Computed values

crystal; space group; system; method; remark; surface energy σ [J/m2]
Ga2Al3P4As; No. 160; (11-20) facet, thickness t = 3.9 Å; DFT (PBEsol); -; 0.73
NbSn2; Fddd; (010) surface, 4.9 Å film; r2SCAN meta-GGA; doubtful: it includes the strain energy of another functional's geometry; 1.07